## polar Pca2_1 ZrO2(001) slab between the (110) faces of two molybdenum electrodes shorted together, 8 cation planes thick, bcc Mo strained to fit the film, abrupt single-domain model, polarization counted from cubic fluorite, with 1/2 F added for each outermost cation at its top interface, polarized away from the top interface, planes counted from the interface that the polarization points away from
r2SCAN+rVV10 results
remark: not checked against measurements
density of states at the Fermi level in cation plane 7: 0.0079 per eV per cation
density of states at the Fermi level in cation plane 8: 0.15 per eV per cation

## CoSi2/Al0.67Sc0.33N/CoSi2 stack in short circuit ((0001)-oriented wurtzite film, Si-terminated (111) electrodes), 8 cation planes thick, ordered alloy with zigzag chains of the rarer cation, fluorite-type CoSi2 strained to fit the film, abrupt single-domain model, polarized from bottom to top, with one N vacancy in the outermost layer at the top interface, one per 83 Å², neutral cell, planes counted from the interface that the polarization points away from
r2SCAN+rVV10 results
remark: not checked against measurements; an electrode reconstructed
density of states at the Fermi level in cation plane 7: 0.0087 per eV per cation
density of states at the Fermi level in cation plane 8: 0.061 per eV per cation

## a shorted capacitor of wurtzite Al0.67Sc0.33N (0001) between Pt(111) electrodes, 8 cation planes thick, ordered alloy with zigzag chains of the rarer cation, fcc Pt strained to fit the film, single domain, with 1/3 O added for each outermost cation at its top interface, polarized away from the top interface, planes counted from the interface that the polarization points away from
r2SCAN+rVV10 results
remark: not checked against measurements; an interface reacted
density of states at the Fermi level in cation plane 7: 0.0095 per eV per cation
density of states at the Fermi level in cation plane 8: 0.018 per eV per cation

## wurtzite Al0.67Sc0.33N(0001) film sandwiched between two Mo(110) electrodes under short-circuit boundary conditions, 8 cation planes thick, ordered alloy with zigzag chains of the rarer cation, bcc Mo strained to fit the film, single domain, with Si in place of all the outermost cations at its top interface, polarized away from the top interface, planes counted from the interface that the polarization points away from
r2SCAN+rVV10 results
remark: not checked against measurements; an interface reacted
density of states at the Fermi level in cation plane 7: 0.011 per eV per cation
density of states at the Fermi level in cation plane 8: 0.052 per eV per cation